Calculated properties

PbSiO3 in Cm was studied in LDA, where its Si–neighbour distance averaged over the 4 closest atoms equals 1.707 Å.